Computed values

cubic boron arsenide, Ni on the B site (Ni_B), charge state -1, 2 unpaired electrons, free-carrier scattering neglected by HSE06 (partly with r2SCAN force constants) + T-matrix and Boltzmann transport (remark: the same calculation in r2SCAN missed its lab check on dopants that give free carriers; leaves out scattering by the defect's spin or reorientation; from a small supercell, whose images affect the defect strongly; rough, as an atom is too loosely held to be harmonic) → lattice thermal conductivity at room temperature for a defect concentration of 1 × 10¹⁷ cm⁻³ 1570 W/m-K, κ_lat(300 K) at a defect concentration of 1×10¹⁸ cm⁻³ 1240 W/m-K, phonon thermal conductivity at room temperature and a defect density of 1 × 10¹⁹ cm⁻³ 459 W/m-K, phonon thermal conductivity at room temperature and a defect density of 1 × 10²⁰ cm⁻³ 77.6 W/m-K
hydroxylated α-cristobalite SiO₂(101) (single silanols, 4.9 OH/nm²), band of the umbrella of CH3 bonded to C (one mode per cell) at the reacting site after the step O-H* + Si(nPr)Cl3 → O-Si(nPr)Cl2* + HCl, cell area 1.6 nm² by rev-vdW-DF2 (remark: not checked against measurements; the product may have lower forms) → IR intensity per cell with the field normal to the surface 1.4 km/mol